crystal & space group & theory & volume per atom [Å³/atom] \\
\hline
full-Heusler Mn2SiV & - & r²SCAN & 11.2 \\
Na2RaSiO4 & I-42m & r²SCAN & 14.7 \\
orthorhombic Fe2Mn2Mo2Si5 & Ibam & r²SCAN & 12.3 \\
trigonal O6TeTl2 & P321 & r2SCAN+rVV10 & 13.3 \\